Crystal & Case & Theory & Remark & In 3d core-level binding energy shift relative to the In average in the defect-free film [eV] \\
\hline
glassy In2O3 & In atom (neighbours O at 2.11, 2.13, 2.16, 2.17 and 2.30 Å; H at 1.89 Å; nearest metal In at 3.16 Å; 1.89 Å from the defect) at interstitial H (charge -1; as H on metal; nearest metals In at 1.9 Å, In at 2.0 Å, In at 2.9 Å, In at 3.1 Å and In at 3.1 Å) & HSE06 ΔSCF on r2SCAN geometries & not checked against measurements; a learned potential made the glass; usually not the lowest form at this charge; without the cell's charged background, about 0.2 eV higher per unit of positive charge & -0.32 \\
amorphous InGaZnO4 generated with a cooling rate of 3 K/ps & In atom (neighbours O at 2.08, 2.08, 2.15 and 2.20 Å; H at 1.82 Å; nearest metal In at 3.17 Å; 1.82 Å from the defect) at interstitial H (charge -1; as H on metal; nearest metals In at 1.8 Å, Ga at 2.7 Å, Zn at 2.9 Å, Ga at 2.9 Å and In at 2.9 Å) & LAK ΔSCF on r2SCAN geometries & not checked against measurements; a learned potential made the glass; usually not the lowest form at this charge; includes a lasting rearrangement of the glass; without the cell's charged background, about 0.2 eV higher per unit of positive charge & -0.25 \\
amorphous 10:1:1 indium-gallium-zinc oxide & In atom (with a share of the trapped electrons; neighbours O at 2.11, 2.14, 2.24, 2.29 and 2.31 Å; nearest metal In at 2.88 Å; 1.91 Å from the defect) at an O vacancy (charge 0; the missing O was bonded to 3 In; nearest metals In at 1.3 Å, In at 1.9 Å, In at 2.5 Å, In at 3.6 Å and In at 3.6 Å) & LAK ΔSCF on r2SCAN geometries & not checked against measurements; a learned potential made the glass; includes a lasting rearrangement of the glass & -0.42 \\
non-crystalline In-Ga oxide of metal composition In:Ga = 3:1 & In atom (neighbours O at 2.15, 2.18, 2.23, 2.24, 2.27 and 2.36 Å; nearest metal Ga at 3.22 Å; 2.99 Å from the defect) at interstitial H (charge +1; as a hydroxyl; nearest metals In at 2.6 Å, In at 2.7 Å, In at 2.8 Å, In at 2.9 Å and In at 3.0 Å) & HSE06 ΔSCF on r2SCAN geometries & not checked against measurements; a learned potential made the glass; includes a lasting rearrangement of the glass; without the cell's charged background, about 0.2 eV higher per unit of positive charge & 0.56 \\